Computed values

[HSE06] LaSiO₂N (space group #123): computed least direct gap = 2.99 eV, computed band gap with spin-orbit coupling = 2.64 eV, density = 6.90 g/cm³, energy above competing phases = 337 meV/atom
[HSE06] SnGe₄Si₂ (space group #2): computed least direct gap = 1.02 eV
[HSE06] Y2Zr3O9 (space group P-1): computed least direct gap = 5.34 eV, computed band gap with spin-orbit coupling = 5.31 eV
[HSE06] ZnWMoN4 (space group R3m): computed least direct gap = 2.21 eV
[HSE06] BaC₂O₅ (space group #8): computed least direct gap = 7.13 eV, computed band gap with spin-orbit coupling = 7.10 eV, density = 3.45 g/cm³, energy above competing phases = 45 meV/atom
[HSE06] YSi3O2 (space group P-3m1): computed least direct gap = 1.53 eV
[r2SCAN] TaCoSi (space group F-43m): computed least direct gap = 1.90 eV
[HSE06] ordered Ga₁.₂₅Al₀.₇₅O₃ (space group #1): computed least direct gap = 4.91 eV, computed band gap with spin-orbit coupling = 4.87 eV, density = 5.15 g/cm³, energy above competing phases = 3 meV/atom